Computed values

compound; space group; method; result
intermetallic CaZr₄Pd₅; P4/mmm; r2SCAN meta-GGA; "imaginary part of the interband dielectric function at 3 eV 6.4; imaginary part of the interband dielectric function at 5 eV 10"
intermetallic Y₅Sc₄Ir₄; I4/m; r2SCAN meta-GGA; "imaginary part of the interband dielectric function at 3 eV 16; imaginary part of the interband dielectric function at 5 eV 8.8"
Ru₂La₂Si₂C; C2/m; r2SCAN meta-GGA; "imaginary part of the interband dielectric function at 0.5 eV 40; imaginary part of the interband dielectric function at 0.75 eV 31; imaginary part of the interband dielectric function at 1 eV 22; imaginary part of the interband dielectric function at 1.25 eV 19; imaginary part of the interband dielectric function at 1.5 eV 18; imaginary part of the interband dielectric function at 2 eV 15"
intermetallic Sc₅RuAg₄; P4/mmm; r2SCAN meta-GGA; "imaginary part of the interband dielectric function at 0.5 eV 51; imaginary part of the interband dielectric function at 0.75 eV 18; imaginary part of the interband dielectric function at 1 eV 12; imaginary part of the interband dielectric function at 1.25 eV 17; imaginary part of the interband dielectric function at 1.5 eV 10; imaginary part of the interband dielectric function at 2 eV 10"
intermetallic RbAu₄In₆; P6̄m2; r2SCAN meta-GGA; "imaginary part of the interband dielectric function at 0.5 eV 119; imaginary part of the interband dielectric function at 0.75 eV 103; imaginary part of the interband dielectric function at 1 eV 71; imaginary part of the interband dielectric function at 1.25 eV 39; imaginary part of the interband dielectric function at 1.5 eV 23; imaginary part of the interband dielectric function at 2 eV 17"
intermetallic Sr₈Pt₂In; C2/m; r2SCAN meta-GGA; "imaginary part of the interband dielectric function at 3 eV 5.1; imaginary part of the interband dielectric function at 5 eV 3.4"
intermetallic La₂Pt₄AuGa₃; P4̄m2; r2SCAN meta-GGA; "imaginary part of the interband dielectric function at 3 eV 12; imaginary part of the interband dielectric function at 5 eV 7.8"
intermetallic HfCuAu; I4mm; r2SCAN meta-GGA; "imaginary part of the interband dielectric function at 0.5 eV 20; imaginary part of the interband dielectric function at 0.75 eV 23; imaginary part of the interband dielectric function at 1 eV 26; imaginary part of the interband dielectric function at 1.25 eV 27; imaginary part of the interband dielectric function at 1.5 eV 22; imaginary part of the interband dielectric function at 2 eV 18"
intermetallic CoPt₆Zn; P4/mmm; r2SCAN meta-GGA; "imaginary part of the interband dielectric function at 3 eV 14; imaginary part of the interband dielectric function at 5 eV 4.9"
intermetallic V₂In; I4/mmm; r2SCAN meta-GGA; "imaginary part of the interband dielectric function at 0.5 eV 15; imaginary part of the interband dielectric function at 0.75 eV 16; imaginary part of the interband dielectric function at 1 eV 12; imaginary part of the interband dielectric function at 1.25 eV 12; imaginary part of the interband dielectric function at 1.5 eV 15; imaginary part of the interband dielectric function at 2 eV 27"
intermetallic MgPt₁₂In₃; P4/mmm; r2SCAN meta-GGA; "imaginary part of the interband dielectric function at 0.5 eV 45; imaginary part of the interband dielectric function at 0.75 eV 37; imaginary part of the interband dielectric function at 1 eV 33; imaginary part of the interband dielectric function at 1.25 eV 26; imaginary part of the interband dielectric function at 1.5 eV 28; imaginary part of the interband dielectric function at 2 eV 41"
scandium hafnium zirconium oxide Sc₂HfZrO; P4/mmm; r2SCAN meta-GGA; "imaginary part of the interband dielectric function at 3 eV 12; imaginary part of the interband dielectric function at 5 eV 6.7"
Y3Pd5; P-62m; r2SCAN meta-GGA; "imaginary part of the interband dielectric function at 3 eV 13; imaginary part of the interband dielectric function at 5 eV 6.6"
ordered Ta₀.₃Nb₀.₇; C2/m; r2SCAN meta-GGA; "imaginary part of the interband dielectric function at 0.5 eV 25; imaginary part of the interband dielectric function at 0.75 eV 9.4; imaginary part of the interband dielectric function at 1 eV 8.6; imaginary part of the interband dielectric function at 1.25 eV 10; imaginary part of the interband dielectric function at 1.5 eV 11; imaginary part of the interband dielectric function at 2 eV 13"
SrNi3As2; C2/m; r2SCAN meta-GGA; "imaginary part of the interband dielectric function at 0.5 eV 73; imaginary part of the interband dielectric function at 0.75 eV 48; imaginary part of the interband dielectric function at 1 eV 27; imaginary part of the interband dielectric function at 1.25 eV 18; imaginary part of the interband dielectric function at 1.5 eV 13; imaginary part of the interband dielectric function at 2 eV 12"
titanium ruthenium carbide TiRuC; P6̄2m; r2SCAN meta-GGA; "imaginary part of the interband dielectric function at 0.5 eV 20; imaginary part of the interband dielectric function at 0.75 eV 19; imaginary part of the interband dielectric function at 1 eV 29; imaginary part of the interband dielectric function at 1.25 eV 19; imaginary part of the interband dielectric function at 1.5 eV 21; imaginary part of the interband dielectric function at 2 eV 26"